Relaxed structures from a DFT study of randomly placed Ru atoms on Mo sites in Mo (Im-3m); 12.0 per 100 lattice sites

They can include metastable forms, forms that only their symmetry keeps from distorting, and reference structures, such as a clean host or a free molecule. Many lattices were held, and may come from another functional. Learned potentials proposed many of the starting structures, and made any amorphous part.

A periodic cell (176 Mo and 24 Ru atoms), relaxed in PBEsol with the lattice free:
200
Lattice="-3.1192 -6.2283 -12.427 3.1151 -12.443 6.2079 -13.9833 -1.5525 4.6445" pbc="T T T"
Mo -4.678 -7.791 -10.909
Mo -6.217 -9.338 -9.33
Mo -3.123 -9.338 -9.344
Mo -6.213 -6.224 -9.333
Mo -3.125 -6.204 -9.308
Ru -1.688 -14.018 -7.83
Mo -7.735 -10.913 -7.79
Mo -4.658 -10.929 -7.771
Mo -1.579 -10.917 -7.792
Ru -1.579 -7.86 -7.781
Mo -13.972 -7.802 -7.773
Mo -10.901 -7.761 -7.784
Mo -7.761 -7.78 -7.778
Mo -4.635 -7.797 -7.777
Mo -4.658 -4.675 -7.771
Mo -9.373 -12.47 -6.267
Mo -12.485 -6.236 -6.254
Mo -6.271 -15.583 -6.206
Mo -3.135 -15.586 -6.199
Mo -6.24 -12.439 -6.237
Mo -3.066 -12.418 -6.193
Mo -12.413 -9.364 -6.191
Mo -15.547 -9.298 -6.197
Ru -9.307 -9.337 -6.209
Mo -6.247 -9.341 -6.224
Mo -3.135 -9.331 -6.206
Mo -9.337 -6.264 -6.212
Mo -6.201 -6.234 -6.213
Mo -3.067 -6.196 -6.153
Mo -4.658 -17.12 -4.659
Mo -1.511 -17.119 -4.671
Mo -7.764 -13.971 -4.702
Mo -4.673 -14 -4.713
Mo -1.593 -14.029 -4.712
Mo -13.977 -10.906 -4.676
Mo -7.775 -10.894 -4.665
Mo -4.674 -10.886 -4.655
Mo -1.587 -10.875 -4.675
Mo -10.9 -7.774 -4.656
Mo -4.641 -7.778 -4.671
Mo -1.481 -7.807 -4.712
Mo -7.759 -4.673 -4.671
Mo -4.675 -4.661 -4.676
Mo -1.588 -4.627 -4.677
Mo -7.729 -17.157 -4.635
Mo -13.996 -14.009 -4.624
Mo -10.923 -13.978 -4.632
Mo -10.891 -10.899 -4.644
Mo -13.963 -7.788 -4.627
Mo -7.755 -7.755 -4.644
Ru -9.316 -15.575 -3.252
Mo -9.369 -18.638 -3.163
Mo -12.448 -12.45 -3.177
Mo -9.328 -12.484 -3.152
Mo -15.555 -6.257 -3.188
Mo -6.221 -18.689 -3.117
Mo -12.454 -15.601 -3.128
Mo -6.245 -15.558 -3.111
Mo -3.133 -15.565 -3.118
Mo -0.028 -15.504 -3.124
Ru -0.002 -12.463 -3.14
Mo -6.196 -12.446 -3.112
Mo -3.069 -12.438 -3.103
Mo -12.476 -9.355 -3.055
Mo -0.04 -9.433 -3.127
Mo -9.347 -9.332 -3.139
Mo -6.237 -9.33 -3.12
Mo -3.129 -9.288 -3.107
Mo -12.414 -6.203 -3.141
Mo -9.309 -6.19 -3.103
Mo -6.18 -6.206 -3.088
Mo -3.142 -3.156 -3.121
Mo -6.268 -3.075 -3.113
Ru -3.107 -6.241 -3.011
Mo -10.857 -17.076 -1.579
Mo -4.662 -17.122 -1.557
Mo -14.023 -17.019 -1.598
Mo -10.935 -13.985 -1.556
Mo -7.791 -13.998 -1.575
Mo -4.673 -14.006 -1.579
Mo -1.57 -14.024 -1.57
Mo -13.983 -10.933 -1.574
Mo -10.877 -10.889 -1.569
Mo -7.777 -10.893 -1.564
Mo -4.663 -10.889 -1.554
Mo -1.569 -10.873 -1.555
Mo -10.922 -7.772 -1.567
Mo -1.471 -7.795 -1.582
Ru -13.972 -7.683 -1.569
Mo -13.972 -4.687 -1.565
Mo -4.687 -4.642 -1.557
Mo -1.515 -4.589 -1.574
Ru -1.559 -1.538 -1.585
Mo -7.762 -17.126 -1.545
Ru -13.951 -13.96 -1.467
Mo -7.789 -7.779 -1.548
Mo -4.683 -7.807 -1.547
Mo -10.891 -4.684 -1.542
Mo -7.769 -4.672 -1.542
Ru -12.435 -18.664 -0.095
Mo -9.32 -15.556 -0.06
Ru 0.011 -12.438 -0.114
Ru -3.087 -6.23 -0.102
Mo -12.408 -15.638 -0.028
Mo -6.219 -15.572 0.009
Mo -3.111 -15.554 -0.005
Mo 0.022 -15.526 -0.022
Mo -9.325 -12.451 -0.031
Mo -12.409 -12.401 -0.008
Mo -6.196 -12.45 0.011
Mo -3.065 -12.427 0.016
Mo 0.059 -9.368 0.008
Mo -9.374 -9.339 -0.023
Mo -6.233 -9.337 0.004
Mo -3.083 -9.291 -0.011
Mo -12.42 -6.27 0.018
Mo -9.307 -6.201 0.034
Mo -6.185 -6.222 0.033
Mo -0.039 -6.235 -0.017
Mo -3.107 -3.171 -0.003
Mo -9.339 -3.059 -0.043
Mo -6.221 -3.095 0
Mo 0.013 -3.129 0.008
Mo -0.035 -0.017 0.02
Ru -12.425 -9.385 0.107
Mo -10.855 -17.123 1.544
Mo -7.765 -17.127 1.529
Mo -10.92 -13.998 1.53
Mo -7.787 -13.993 1.519
Mo -4.653 -13.986 1.521
Mo -1.537 -14.031 1.536
Mo -4.667 -10.871 1.535
Mo -1.571 -10.871 1.534
Mo -14.054 -7.755 1.494
Mo -7.759 -7.795 1.534
Mo -4.662 -7.789 1.55
Mo -10.851 -7.735 1.54
Mo -13.954 -4.673 1.527
Mo -4.681 -4.655 1.549
Mo -1.545 -4.658 1.538
Mo -7.769 -4.648 1.538
Mo -4.665 -1.561 1.547
Mo 1.558 -14.007 1.586
Mo -10.814 -10.892 1.597
Mo -7.758 -10.886 1.551
Mo 1.548 -10.903 1.569
Mo -1.537 -7.795 1.584
Mo -10.866 -4.642 1.554
Mo -7.776 -1.572 1.556
Ru -12.468 -9.33 2.94
Mo -0.051 -12.443 3.043
Mo -3.156 -6.216 3.022
Mo -12.388 -15.58 3.088
Mo -9.287 -15.553 3.075
Ru -6.224 -15.529 3.09
Mo -9.287 -12.463 3.082
Mo -6.174 -12.463 3.138
Ru -3.112 -12.456 3.115
Mo -12.4 -12.373 3.055
Mo -3.105 -9.362 3.088
Mo 0.026 -9.36 3.073
Mo -9.348 -9.274 3.076
Mo -12.379 -6.238 3.094
Mo -0.023 -6.175 3.061
Mo -12.476 -3.075 3.102
Mo -9.328 -3.133 3.095
Mo -6.208 -3.133 3.136
Mo -6.219 -9.335 3.155
Ru -9.235 -6.224 3.207
Ru -6.377 -6.229 3.152
Mo -10.906 -13.976 4.631
Mo -7.84 -10.893 4.637
Mo -4.648 -10.855 4.63
Mo -4.575 -7.767 4.634
Ru -1.487 -7.765 4.649
Mo -10.898 -4.65 4.648
Mo -7.801 -13.988 4.658
Mo -4.636 -14.011 4.688
Mo -1.502 -13.997 4.658
Ru -10.843 -10.883 4.696
Mo 1.59 -10.894 4.661
Mo -1.518 -10.833 4.662
Mo -10.909 -7.86 4.68
Mo -7.735 -7.858 4.673
Mo -7.751 -4.592 4.678
Ru -9.28 -6.221 6.019
Mo -9.329 -15.565 6.193
Mo -9.289 -12.452 6.237
Mo -3.118 -12.439 6.165
Mo -0.02 -12.446 6.193
Ru -6.193 -12.318 6.206
Mo -12.452 -9.319 6.19
Mo -9.281 -9.271 6.223
Mo -12.364 -6.212 6.183
Ru -6.194 -9.414 6.311
Mo -10.871 -13.976 7.714
Mo -10.862 -10.877 7.688
Mo -7.844 -10.9 7.74
Mo -7.761 -14.014 7.766
Ru -9.352 -12.45 9.468

A periodic cell (176 Mo and 24 Ru atoms), relaxed in PBEsol with the lattice free:
200
Lattice="0.0052 -6.2148 -12.4337 -12.4301 -6.2187 3.1156 -6.2119 12.4374 -6.2182" pbc="T T T"
Ru -7.765 4.648 -17.109
Mo -12.459 3.142 -15.556
Mo -15.529 0.034 -15.54
Mo -12.417 0.015 -15.529
Mo -9.332 3.097 -15.496
Mo -6.152 3.099 -15.518
Mo -6.199 6.239 -15.496
Mo -7.774 4.682 -14.07
Mo -10.864 -1.555 -14.03
Mo -17.138 -1.542 -13.999
Mo -13.972 -1.534 -14.006
Mo -7.77 -1.539 -13.98
Mo -4.655 -1.546 -13.965
Mo -17.096 1.542 -13.978
Mo -4.676 1.533 -13.977
Mo -13.973 1.562 -13.983
Mo -10.89 1.556 -14.001
Mo -7.758 1.557 -13.999
Mo -10.886 4.738 -13.993
Mo -4.674 4.67 -14.006
Mo -15.52 3.109 -12.471
Mo -9.267 -6.25 -12.405
Mo -15.521 -6.179 -12.43
Mo -12.434 -6.197 -12.416
Mo -0.007 -6.204 -12.433
Ru -15.509 -3.105 -12.449
Mo -12.448 -3.101 -12.433
Mo -9.314 -3.105 -12.398
Mo -6.208 -3.138 -12.429
Mo -3.091 -3.11 -12.447
Mo -15.529 -0.034 -12.43
Mo -12.429 0.003 -12.425
Mo -6.208 0.002 -12.419
Mo -3.095 0.005 -12.439
Mo -9.334 0.052 -12.447
Mo -12.391 3.121 -12.436
Ru -9.323 3.146 -12.437
Mo -6.249 3.152 -12.431
Mo -9.274 6.181 -12.422
Ru -6.235 6.237 -12.428
Mo -6.2 9.284 -12.427
Mo -13.975 -7.76 -10.868
Mo -7.739 -7.756 -10.867
Mo -4.626 -7.783 -10.869
Mo -10.878 -7.749 -10.943
Mo -10.862 -4.674 -10.893
Mo -7.76 -4.687 -10.886
Mo -1.539 -4.694 -10.89
Mo -10.862 -1.538 -10.899
Mo -7.754 -1.515 -10.898
Mo -7.739 1.545 -10.877
Mo -17.1 1.576 -10.893
Mo -13.99 1.554 -10.891
Mo -10.87 1.553 -10.885
Mo -4.633 1.562 -10.885
Mo -4.611 4.641 -10.879
Mo -7.745 4.652 -10.853
Mo -7.781 7.779 -10.858
Mo -4.633 -4.653 -10.814
Mo -13.973 -4.648 -10.81
Mo -4.646 -1.562 -10.839
Mo -13.965 -1.547 -10.823
Mo -13.993 4.681 -10.839
Mo -10.898 4.697 -10.828
Ru -9.335 -9.309 -9.372
Mo -6.224 -6.166 -9.361
Mo -15.571 -3.101 -9.4
Mo -3.127 -3.112 -9.399
Mo -12.418 3.099 -9.354
Mo -9.315 3.1 -9.366
Mo -12.43 6.293 -9.354
Mo -12.389 -9.321 -9.326
Mo -12.402 -6.227 -9.317
Mo -9.311 -6.202 -9.317
Mo -3.112 -6.208 -9.326
Mo -12.327 -3.102 -9.346
Ru -9.242 -3.095 -9.311
Ru -6.42 -3.078 -9.341
Mo -15.579 0.015 -9.337
Mo -12.424 0.01 -9.313
Mo -9.313 -0.032 -9.316
Mo -6.215 -0.046 -9.264
Mo -3.126 0.008 -9.332
Mo -15.535 3.115 -9.332
Mo -6.21 3.092 -9.319
Mo -3.116 3.102 -9.315
Mo -9.307 6.22 -9.295
Mo -6.206 6.216 -9.35
Mo -6.214 9.326 -9.34
Mo -10.882 -7.752 -7.765
Mo -13.974 -7.739 -7.751
Mo -10.893 -4.667 -7.773
Mo -1.619 -4.612 -7.784
Ru -13.981 -4.541 -7.785
Ru -4.54 -1.746 -7.779
Ru -13.992 -1.635 -7.78
Ru -1.625 -1.588 -7.761
Mo -13.988 1.529 -7.782
Mo -4.657 1.517 -7.788
Mo -17.072 1.556 -7.755
Mo -10.889 1.596 -7.775
Mo -7.784 1.556 -7.788
Mo -7.807 4.636 -7.777
Mo -17.05 4.677 -7.765
Ru -13.901 4.652 -7.761
Mo -4.678 4.651 -7.765
Mo -10.887 7.72 -7.781
Mo -7.764 7.787 -7.785
Mo -4.671 7.766 -7.769
Mo -7.757 -7.747 -7.743
Mo -7.716 -4.675 -7.719
Ru -4.621 -4.57 -7.733
Mo -10.896 -1.529 -7.738
Mo -7.743 -1.527 -7.664
Ru -11.007 4.641 -7.738
Mo -12.426 -9.331 -6.217
Mo -12.431 -6.219 -6.216
Mo -9.324 -6.223 -6.209
Mo -6.195 -6.216 -6.214
Mo -12.394 -3.118 -6.185
Mo -9.335 -3.126 -6.24
Mo -6.248 -3.073 -6.18
Mo -15.539 0.005 -6.211
Mo -12.42 -0.004 -6.206
Mo -9.328 0.032 -6.227
Mo -3.175 0.004 -6.219
Ru -6.148 0.056 -6.193
Mo -15.531 3.12 -6.191
Mo -12.44 3.053 -6.2
Mo -6.205 3.068 -6.184
Mo -3.086 3.103 -6.216
Mo -9.291 3.15 -6.226
Mo -6.242 6.191 -6.232
Mo -15.534 6.25 -6.195
Mo -12.34 6.274 -6.19
Ru -9.222 6.262 -6.203
Mo -9.349 9.286 -6.221
Mo -6.2 9.305 -6.23
Mo -3.095 -3.128 -6.143
Mo -10.909 -7.769 -4.653
Mo -13.993 -4.698 -4.689
Mo -10.885 -4.666 -4.669
Mo -4.669 -4.655 -4.707
Mo -7.793 -4.602 -4.678
Mo -13.963 -1.575 -4.689
Mo -4.698 -1.567 -4.691
Ru -7.855 -1.513 -4.669
Mo -1.554 -1.547 -4.666
Mo -13.992 1.549 -4.668
Mo -7.769 1.493 -4.672
Ru -10.937 4.631 -4.716
Mo -7.804 4.635 -4.658
Mo -17.076 4.667 -4.658
Mo -13.947 4.674 -4.703
Mo -4.655 4.672 -4.665
Mo -13.964 7.763 -4.653
Mo -4.682 7.762 -4.671
Mo -10.808 -1.543 -4.606
Mo -10.854 1.572 -4.647
Mo -4.621 1.563 -4.635
Mo -10.889 7.77 -4.647
Mo -7.765 7.822 -4.638
Mo -12.453 -6.233 -3.108
Mo -9.338 -6.182 -3.106
Mo -12.369 -3.133 -3.11
Mo -3.151 -3.117 -3.089
Mo -15.536 0.003 -3.11
Mo -12.429 0.001 -3.134
Mo -9.306 0.026 -3.089
Mo -6.189 0 -3.095
Mo -3.113 -0.001 -3.113
Mo -15.523 3.119 -3.074
Mo -12.425 3.096 -3.094
Mo -9.282 3.107 -3.091
Ru -6.208 3.073 -3.098
Mo -3.1 3.13 -3.11
Mo -9.3 6.226 -3.144
Mo -6.206 6.179 -3.122
Ru -9.195 -3.218 -2.978
Ru -6.254 -3.118 -3.023
Mo -13.97 -4.665 -1.557
Mo -13.953 -1.559 -1.558
Mo -4.645 -1.565 -1.56
Ru -10.914 -1.457 -1.562
Mo -7.843 -1.503 -1.63
Mo -1.55 1.545 -1.551
Mo -7.797 1.557 -1.554
Mo -7.739 -4.78 -1.521
Mo -10.891 -4.619 -1.548
Mo -1.552 -1.559 -1.531
Mo -13.97 1.531 -1.55
Mo -10.877 1.542 -1.542
Mo -4.639 1.568 -1.524
Mo -12.438 -6.236 0
Ru -9.234 -3.154 -0.015
Mo -12.4 -3.127 0.006
Mo -6.249 -3.058 -0.032
Ru -6.194 -0.006 -0.035
Mo -3.145 -0.006 -0.005
Mo -10.894 -4.664 1.546

A periodic cell (176 Mo and 24 Ru atoms), relaxed in PBEsol with the lattice free:
200
Lattice="-0.0007 12.4278 6.2073 0.0001 6.2199 -12.4265 -15.5554 0.0006 0.0005" pbc="T T T"
Mo -4.642 7.747 -10.897
Mo -1.528 7.773 -10.859
Ru -7.915 7.685 -10.836
Ru -14.021 7.808 -10.834
Mo -10.883 7.779 -10.819
Mo -12.452 6.219 -9.401
Ru -6.207 9.308 -9.448
Mo -9.348 6.188 -9.321
Mo -3.113 6.211 -9.308
Mo -0.013 6.196 -9.303
Mo -6.204 6.276 -9.325
Mo -3.161 9.316 -9.331
Mo -0.035 9.339 -9.324
Mo -12.403 9.376 -9.31
Mo -9.257 9.421 -9.33
Mo -12.411 12.433 -9.285
Ru -9.4 12.43 -9.312
Mo -13.992 4.688 -7.776
Mo -7.776 4.694 -7.774
Mo -4.665 4.666 -7.767
Mo -1.573 4.696 -7.766
Ru -10.877 7.741 -7.791
Mo -13.971 7.785 -7.799
Mo -7.813 7.788 -7.793
Mo -10.851 10.812 -7.754
Mo -14.028 10.883 -7.795
Mo -1.611 10.931 -7.756
Ru -1.593 13.899 -7.793
Ru -7.683 14.031 -7.751
Mo -4.649 14.011 -7.801
Mo -10.89 4.663 -7.74
Mo -4.669 7.803 -7.738
Mo -1.55 7.802 -7.733
Mo -7.714 10.942 -7.746
Ru -4.648 10.971 -7.731
Mo -14.027 14.012 -7.717
Mo -10.876 14.016 -7.709
Mo -6.239 9.318 -6.267
Ru -12.422 12.359 -6.308
Mo -9.388 12.421 -6.26
Mo -0.058 15.56 -6.268
Mo -12.485 3.134 -6.209
Mo -9.347 3.124 -6.219
Mo -15.543 6.161 -6.225
Mo -12.46 6.228 -6.231
Mo -9.327 6.211 -6.204
Mo -6.215 6.22 -6.218
Mo -3.115 6.208 -6.17
Mo -15.536 9.342 -6.238
Mo -9.324 9.346 -6.22
Mo -3.137 9.337 -6.206
Mo -12.454 9.363 -6.211
Mo -15.497 12.412 -6.207
Mo -6.235 12.443 -6.184
Mo -3.102 12.501 -6.189
Mo -9.359 15.544 -6.225
Mo -12.467 15.558 -6.249
Mo -6.168 15.562 -6.188
Mo -15.529 18.631 -6.224
Ru -12.391 18.583 -6.247
Mo -3.093 18.626 -6.206
Ru -3.135 15.538 -6.105
Mo -4.69 4.588 -4.675
Mo -10.892 4.669 -4.656
Mo -7.771 4.652 -4.654
Mo -1.566 4.696 -4.657
Mo -14.032 7.787 -4.671
Mo -10.895 7.783 -4.7
Mo -7.762 7.767 -4.665
Ru -1.504 7.84 -4.703
Mo -7.767 10.893 -4.676
Mo -4.661 10.853 -4.667
Mo -1.556 10.856 -4.678
Mo -7.831 14 -4.691
Mo -1.476 13.966 -4.678
Mo -14.022 17.087 -4.67
Mo -7.767 17.121 -4.683
Mo -4.672 17.125 -4.678
Mo -14.007 4.683 -4.629
Mo -4.63 7.757 -4.619
Mo -14.016 10.889 -4.642
Mo -10.88 10.902 -4.632
Ru -13.908 14.034 -4.628
Mo -4.697 13.957 -4.644
Mo -10.882 17.06 -4.625
Mo -1.532 17.107 -4.65
Ru -10.988 14.042 -4.536
Mo -0.005 3.105 -3.157
Mo -6.226 9.339 -3.156
Mo -12.456 12.367 -3.179
Mo -12.442 3.1 -3.111
Mo -9.323 3.102 -3.115
Mo -3.101 3.16 -3.082
Mo -12.449 6.221 -3.11
Mo -9.316 6.219 -3.108
Mo -6.171 6.182 -3.121
Ru -3.093 6.163 -3.119
Mo -0.029 6.198 -3.108
Mo -12.446 9.321 -3.114
Mo -9.323 9.321 -3.114
Mo -3.12 9.284 -3.061
Mo -0.004 9.324 -3.066
Mo -15.554 12.412 -3.105
Mo -9.322 12.411 -3.133
Mo -6.232 12.435 -3.1
Mo -3.119 12.408 -3.124
Mo -9.303 15.547 -3.123
Mo -3.109 15.524 -3.145
Mo -0.02 15.529 -3.091
Mo -12.473 15.62 -3.101
Mo -6.216 15.558 -3.118
Mo -6.231 3.069 -3.048
Mo -4.629 1.479 -1.623
Mo -10.872 1.575 -1.555
Mo -10.889 4.673 -1.559
Mo -7.794 4.673 -1.552
Mo -10.883 7.781 -1.565
Mo -1.582 7.757 -1.589
Mo -7.771 10.863 -1.555
Mo -1.55 10.872 -1.585
Mo -13.937 13.971 -1.619
Ru -10.919 13.999 -1.635
Mo -7.814 13.988 -1.571
Mo -1.547 13.978 -1.573
Mo -1.559 1.529 -1.548
Mo -14.01 1.557 -1.518
Mo -7.802 1.572 -1.465
Mo -13.997 4.648 -1.546
Mo -1.543 4.647 -1.52
Mo -4.685 4.667 -1.546
Mo -14.016 7.765 -1.548
Mo -7.743 7.765 -1.541
Ru -4.783 7.786 -1.512
Mo -4.68 10.843 -1.543
Mo -14 10.876 -1.535
Mo -10.886 10.906 -1.549
Mo -4.671 13.972 -1.519
Mo -3.112 6.251 -0.064
Mo -6.221 0.04 -0.032
Mo -12.429 3.05 -0.009
Mo -9.31 3.129 0.001
Mo -3.15 3.117 0.003
Mo -0.026 3.112 -0.034
Mo -6.241 6.145 0.021
Mo -12.443 6.192 0.006
Mo -9.336 6.226 0.024
Mo -0.015 6.217 -0.002
Mo -12.463 9.325 -0.002
Mo -9.327 9.318 -0.01
Mo -6.193 9.343 0.013
Mo -0.033 9.338 0.038
Mo -12.442 12.435 -0.012
Mo -9.316 12.425 0
Mo -6.233 12.424 0.027
Mo -3.103 12.375 -0.031
Mo -0.001 12.462 -0.005
Ru -15.522 15.522 -0.033
Mo -6.243 15.539 -0.02
Mo -3.063 15.546 -0.035
Ru -6.183 3.089 0.091
Ru -3.039 9.331 0.055
Mo -13.993 4.623 1.543
Mo -10.896 4.64 1.542
Mo -7.783 4.649 1.528
Mo -4.686 7.789 1.525
Mo -10.896 10.878 1.546
Mo -10.879 13.987 1.511
Mo -7.752 14.003 1.541
Ru -4.601 13.996 1.541
Mo -1.556 4.648 1.571
Mo -4.637 4.699 1.582
Mo -13.994 7.732 1.567
Mo -1.547 7.714 1.569
Mo -10.902 7.779 1.555
Mo -7.771 7.767 1.579
Mo -13.995 10.88 1.554
Mo -7.793 10.85 1.552
Mo -1.579 10.929 1.555
Mo -4.688 10.953 1.592
Mo -14 13.971 1.558
Mo -1.6 13.998 1.557
Mo -3.138 6.227 3.032
Mo -3.053 9.308 3.04
Ru -0.011 9.377 3.044
Mo -15.524 6.236 3.106
Mo -6.275 6.169 3.071
Mo -12.474 9.319 3.109
Mo -9.338 9.277 3.088
Mo -6.193 9.339 3.07
Mo -15.543 12.422 3.107
Mo -12.427 12.416 3.135
Mo -9.308 12.409 3.099
Mo -3.094 12.421 3.094
Ru -6.358 12.471 3.132
Ru -4.609 10.845 4.595
Mo -10.863 10.855 4.628
Mo -7.722 10.824 4.673
Mo -1.625 10.821 4.658
Mo -14.039 10.876 4.662
Mo -9.386 12.392 6.168
